Calculations on the gas-phase ion-pair formation e⁻ + SnMe3(NH2) → SnMe2(NH2)⁺ + CH3⁻ + e⁻ with B2GP-PLYP-D3(BJ)//ωB97X-D3(BJ) (remark: not checked against measurements) yield a thermochemical reaction threshold ΔE(0 K) of 9.00 eV. With r²SCAN, we obtain for rhombohedral intermetallic La2Rh7 in R-3m, no. 166 (structure optimized with r2SCAN) a Fermi velocity averaged over the Fermi surface of 3.25 ×10⁵ m/s.